underdense amorphous InGaZnO₄ of density 4.75 g/cm³, O atom (neighbours Ga at 1.94 Å (which has 3 O), Zn at 2.10 Å (4 O), In at 2.22 Å (4 O), In at 2.35 Å (5 O); H at 1.90 Å; 1.9 Å from the defect) at an O vacancy holding two H (charge +1; as two H on metals; the missing O was bonded to 2 In and 1 Ga; nearest metals Ga at 1.7 Å, In at 2.0 Å, In at 2.4 Å, Ga at 3.3 Å and Zn at 3.9 Å) by HSE06 on r2SCAN geometries (remark: a learned potential made the glass; the structure isn't a minimum in HSE06; this form is never the stable one in HSE06) -> ¹⁷O Fermi contact term -85.0 MHz, principal value of A(¹⁷O) with the smallest magnitude -51.0 MHz, principal value of A(¹⁷O) with the second-largest magnitude -52.0 MHz, principal ¹⁷O hyperfine coupling constant of largest magnitude -152 MHz